Calculated properties

Formula  Symmetry  Functional  Result
Na2LiVBr6  R3  r²SCAN+U+rVV10  hole mass (in the ab plane) 3.9 m_e; hole mass (along c) 11 m_e
C8H18N4O3  No. 15  r²SCAN+rVV10  hole mass (along b) 1.5 m_e; hole mass (along c) 2.4 m_e
C32H28Br2N8O2  No. 2  r²SCAN+rVV10  hole mass (at 2° from [1−1−1]) 10 m_e; hole mass (at 2° from [01−1]) 45 m_e
BaHg(SeO4)2  No. 148  DFT (r2SCAN)  hole mass (in the ab plane) 2.6 m_e; hole mass (along c) 11 m_e